orthorhombic CuGe2As3 (100) (Imm2), 5.9 Å thick layer; HSE06 hybrid DFT; theoretical Eg: 0.00 eV
GaAl4P2As3 (Imm2), (100) surface, 5.9 Å film; r2SCAN meta-GGA; theoretical Eg: 0.65 eV
rhombohedral AgAuPdLa (11-20) (R3m), 4.6 Å thick layer; r²SCAN+SOC; theoretical Eg: 0.00 eV
LaYAu4, (101) film, about 10 Å thick, with Cu for the outermost Au; HSEsol+SOC; theoretical Eg: 0.00 eV
MgGa2Te4 (R-3m); HISS; theoretical Eg: 0.99 eV
tetragonal AgYSe2 (001) (P-42_1m), 8.6 Å thick layer; HSEsol; theoretical Eg: 2.74 eV
orthorhombic Bi4Ca4Sr3BaS2 (Amm2); HSE06 hybrid DFT; theoretical Eg: 1.24 eV
hexagonal BiZnFr (11-20) (P-6m2), 4.7 Å thick layer; HSE06 hybrid DFT; theoretical Eg: 1.38 eV
tetragonal MgPb5Se3S3 (P4/mmm); N12; theoretical Eg: 0.57 eV
monoclinic HfZrS3Se (Cm); HSE06+D3(BJ); theoretical Eg: 1.35 eV
HfZrN (P3m1), (11-20) surface, 11.3 Å film; DFT (PBEsol); theoretical Eg: 0.00 eV
cubic Ga6FeY2 (111) (Fm-3m), 9.9 Å thick layer; HSE06 hybrid DFT; theoretical Eg: 0.00 eV
Al3P2Sb (Imm2), (100) surface, 12.1 Å film; DFT (PBEsol); theoretical Eg: 0.93 eV
ZnCuSrGe2, film, in (100) orientation,, ~9 Å thick, indexed on the ordered crystal's axes; HSE06 hybrid DFT; theoretical Eg: 0.00 eV
SrCo2PAs (I4mm), (100) surface, 7.6 Å film; r2SCAN meta-GGA; theoretical Eg: 0.00 eV
trigonal In2Ti6N (P-3m1); HSE06 hybrid DFT; theoretical Eg: 0.00 eV